{"formula": "GaAs", "case": "point defect P(Ga), lowest-energy configuration for each charge state", "xc": "HSE06 hybrid DFT", "relaxation volume (charge +1, Fermi level at the valence band top) [Å³]": 2.6, "relaxation volume (charge +1, Fermi level at the conduction band bottom) [Å³]": 21.4, "slope of the formation energy with tensile biaxial strain in the (001) plane (charge +1, Fermi level at the valence band top) [meV/%]": -14, "slope of the formation energy with tensile strain under uniaxial stress along [110] (charge +1, Fermi level at the valence band top) [meV/%]": -7}
{"formula": "a-InGaZnO₄ (cooling rate 270 K/ps)", "case": "O atom (bonded to 1 In and 2 Zn at 1.91 to 2.03 Å), defect-free, melt-quenched sample 3", "xc": "LAK on r2SCAN geometries", "remark": "such values missed their lab check; a learned potential made the glass", "quadrupole coupling C_Q of ¹⁷O [MHz]": 4.11}
{"formula": "clean CoSi₂(111) surface with Si–Co–Si trilayer termination", "case": "surface Si atom (bonded to 3 Co and 2 Si, and to Cl and Ta of the adsorbate; level with the adsorbate-free surface's top heavy atom) beside reacted TaCl5 (split into Cl3Ta (on Co and Si), Cl (on Si) and Cl (on Co and Si)), θ = 0.91 nm⁻²", "xc": "r2SCAN+rVV10", "remark": "other products may be lower", "shortest bond length Si-Co [Å]": 2.19, "longest bond length Si-Co [Å]": 2.34, "shortest bond length Si-Si [Å]": 2.51, "longest bond length Si-Si [Å]": 2.54, "bond length Si-Cl (to the adsorbate) [Å]": 2.19, "bond length Si-Ta (to the adsorbate) [Å]": 2.63}
{"formula": "gas-phase reaction CH3CH(CH3)NCHCHNC(CH2)CH3 → CH3C(CH2)NCHCHNC(CH3)CH3 + H", "xc": "rev-vdW-DF2//PBE0-D3(BJ)", "remark": "not checked against measurements", "reaction enthalpy at 298 K [kJ/mol]": 298.5}
{"formula": "amorphous SiO₂ with 4.1×10¹⁴ OH/cm²", "case": "isopropoxodimethylaluminium adsorbed on a full inhibitor layer of bis(dimethylamino)dimethylsilane (bound by SiMe2(NMe2)2 + H* → SiC4H12N* + C2H7N; 2.1 per nm²), 1.45 nm² periodic slab model", "xc": "transition-state theory on HSE06-D3(BJ)//r2SCAN+rVV10", "remark": "not checked against measurements; one patch of a glass that a learned potential made; the slab has a lower form; with estimated vibrations", "Arrhenius activation energy of molecular desorption (250 °C) [eV]": 1.27, "log10 of the rate constant of molecular desorption in s⁻¹ (150 °C)": 5.4, "log10 of the rate constant of molecular desorption in s⁻¹ (250 °C)": 8.3, "log10 of the rate constant of molecular desorption in s⁻¹ (350 °C)": 10.3}
{"formula": "corundum-type Ga₂O₃", "case": "vacancy on O's site, q = +2, defect density 1×10²⁰ cm⁻³, RTA at 300 K, without phonon-carrier scattering", "xc": "r2SCAN + T-matrix and Boltzmann transport", "remark": "this method missed its lab check on dopants that give free carriers; the defect's scattering is probably a little low; the change in the bonds probably reaches beyond the atoms calculated; a lower structure may have been missed; this charge state may not be the stable one", "phonon frequency (below which 50% of the heat is carried) [THz]": 2.5, "phonon mean free path (below which 50% of the heat is carried) [nm]": 59}
{"formula": "Si(100)-(2×1), with one H on each dimer atom", "case": "reaction Si-H* + Ru(dmpd)2 → Si-Ru(dmpd)* + Hdmpd (with further changes of bonds; Ru(dmpd)2 = bis(2,4-dimethylpentadienyl)ruthenium), 1.18 nm² cell", "xc": "r2SCAN+rVV10", "remark": "not checked against measurements; other bonds change too", "reaction energy (from the separated reactants to the separated products) [eV]": -0.08, "desorption energy of the gaseous product [eV]": 0.48}
{"formula": "gaseous Nb(OMe)3⁻", "case": "doublet, anion of: trimethoxoniobium", "xc": "ωB97X-D3(BJ)", "shortest Nb-O distance (center to ligand) [Å]": 1.915, "longest Nb-O distance (center to ligand) [Å]": 1.975, "smallest O-Nb-O angle [degrees]": 106, "largest O-Nb-O angle [degrees]": 147}
{"formula": "sphalerite-structure AlN:(Zn,Ti) with 4.17 at.% Zn and 4.17 at.% Ti relative to all cations", "case": "zero stress, one Al₄₄Zn₂Ti₂N₄₈ special quasirandom structure (SQS)", "xc": "DFT-LDA", "remark": "the same calculation in HSE06 missed its lab check", "theoretical band gap (counting any defect levels) [eV]": 1.9}
{"formula": "atomic H adsorbed on Ru(0001) precovered with 1.9 dmpd per nm²", "case": "1.59 nm² cell, dmpd: 2,4-dimethylpentadienyl", "xc": "optB88-vdW//rev-vdW-DF2", "remark": "the same calculation in rev-vdW-DF2 missed its lab check on clean surfaces", "formation energy (against H2(g)) [eV]": -0.42}
{"formula": "process e⁻ + TeO₂(OH) → TeO₂ + OH⁻ (dissociative attachment, gas phase)", "xc": "ωB97M-V//ωB97X-D3(BJ)", "remark": "not checked against measurements", "thermochemical threshold energy at 0 K [eV]": -0.04}
{"formula": "dissociation of adsorbed AlH(Me-amd) into adsorbed AlH and adsorbed Me-amd on Al/Ir-terminated IrAl(110)", "case": "Me-amd: N,N'-dimethylacetamidinate", "xc": "rev-vdW-DF2", "Al-N distance in the transition state (breaking bond) [Å]": 3.00, "magnitude of the transition state's imaginary frequency (rigid slab) [cm-1]": 16, "net Bader charge on the adsorbate in the transition state [e]": 0.60, "zero-point correction to the forward barrier [eV]": 0.02}
{"formula": "amorphous In₂O₃", "case": "In atom (bonded to 5 O; to 6 O without the defect; 2.56 Å from the defect) at interstitial H (charge -1; as a hydroxyl; nearest metals In at 2.6 Å, In at 2.6 Å, In at 2.8 Å, In at 2.9 Å and In at 3.0 Å)", "xc": "r2SCAN meta-GGA", "remark": "such values missed their lab check, which had only other elements; a learned potential made the glass; it may ionize in a larger cell; metals trap two of the electrons, and in HSE06 such forms are almost never as stable as charge +1; includes a lasting rearrangement of the glass", "quadrupole coupling C_Q of ¹¹⁵In [MHz]": -203, "field-gradient asymmetry η": 0.76}
{"formula": "amorphous In-Ga-Zn oxide (In:Ga:Zn = 4:2:3)", "case": "Zn atom (bonded to 4 O; 3.29 Å from the defect) at an O vacancy holding two H (charge +2; as one H on metal and a hydroxyl; the missing O was bonded to 3 In and 1 Zn; nearest metals In at 2.0 Å, Zn at 2.1 Å, In at 2.3 Å, In at 2.7 Å and Ga at 3.1 Å)", "xc": "HSE06 on r2SCAN geometries", "remark": "such values missed their lab check; a learned potential made the glass", "quadrupole coupling C_Q of ⁶⁷Zn [MHz]": 12.1}
{"formula": "2H-phase WS₂ (P63/mmc) with 12.5% substitution of V for W (dopant density 2.3×10²¹ cm⁻³)", "case": "layered bulk, periodic dopants (q = 0), undoped r2SCAN+rVV10 cell, w/o SOC", "xc": "TASK on r2SCAN+rVV10 geometries", "remark": "not checked against measurements", "number of free holes per dopant": 1}
{"formula": "SiH2(NMe2)2 adsorbed on a free monolayer of MoS2", "case": "adsorbed without dissociation, 0.72/nm²", "xc": "HSE06-D3//r2SCAN+rVV10", "remark": "not checked against measurements", "adsorption energy (negative if bound) [eV]": -0.67}
{"formula": "amorphous Si₃N₄ (NH₂: 4.3 nm⁻², NH: 4.3 nm⁻²)", "case": "C atom (in C2H4; bonded to 2 H and C, and to N of the surface) of reacted C2H4 (inserted into a surface Si-N bond), θ = 0.86 nm⁻²", "xc": "HSE06 ΔSCF on r2SCAN+rVV10 geometries", "remark": "not checked against measurements; one small patch, and a learned potential made the glass; the surface is metastable, as it has a lower form; other products may be lower", "core-level C 1s binding-energy shift (relative to C bonded to 2 H and C in gaseous C2H4) [eV]": -1.76}
{"formula": "reaction Ru(tmm)(CO)3* → Ru(CO)3* + tmm* on Al-terminated RuAl(100)", "case": "tmm: trimethylenemethane", "xc": "rev-vdW-DF2", "remark": "this method puts whole depositions too far uphill", "reaction energy (each species adsorbed separately) [eV]": -2.79}
{"formula": "bare Mo(110)", "case": "C atom (in C10H9ClHf; bonded to H, 2 C and Hf, and to Mo of the surface; one of 2 alike) of reacted HfCp2Cl2 (split into C10H9ClHf (on Mo), H (on Mo) and Cl (on Mo)), coverage 0.89 per nm²", "xc": "RPBE ΔSCF on r2SCAN+rVV10 geometries", "remark": "not checked against measurements; other products may be lower", "core-level C 1s binding-energy shift (relative to C bonded to H, 2 C and Hf in gaseous HfCp2Cl2, after adding the adsorbate-free surface's work function) [eV]": -1.61}
{"formula": "O adatom on free-standing monolayer InSe", "xc": "r2SCAN+rVV10", "most stable charge with Fermi level in mid gap [e]": 0.00}
{"formula": "cubic Y2O3", "sg": "Ia-3", "case": "S on O's site", "xc": "G₀W₀@r2SCAN + r2SCAN relaxation energies", "remark": "an unsure finite-size correction; the host's gap may be too narrow; not converged with the cell's size; not checked against measurements", "transition level above valence band (+6/+4) [eV]": 0.83}
{"formula": "aqueous reaction between the HF₂⁻ anion and Si(SiH₃)₃-H (a cluster analogue of silicon) that breaks the Si–H bond", "case": "3 added explicit waters, c(etchant) = 1 mol/L, along the associative path", "xc": "r2SCAN-D4/SMD//B3LYP-D4", "remark": "this method missed its lab check; the change with temperature is unreliable", "log10 of the Eyring rate per bond in s⁻¹ (80 °C, 1 mol/L of etchant)": 0.5}
{"formula": "SiH₃ overlayer on the Si-terminated (011) face of IrSi (b < a < c axis setting)", "case": "periodic surface cell of 1.57 square nanometres", "xc": "r2SCAN+rVV10//rev-vdW-DF2", "remark": "not checked against measurements; at best metastable in rev-vdW-DF2", "mean formation energy per adsorbate (0.6 per nm², against SiH4(g) and H2(g)) [eV]": -1.68, "mean formation energy per adsorbate (5.7 per nm², against SiH4(g) and H2(g)) [eV]": -1.29, "mean formation energy per adsorbate (6.4 per nm², against SiH4(g) and H2(g)) [eV]": -1.17}
{"formula": "gas-phase dissociative electron attachment e⁻ + Fe(acac) → Fe + acac⁻", "case": "acac: acetylacetonato", "xc": "r2SCAN-D4//ωB97X-D3(BJ)", "remark": "not checked against measurements; a ground state's spin is unsure", "thermochemical threshold energy at 0 K [eV]": 1.09}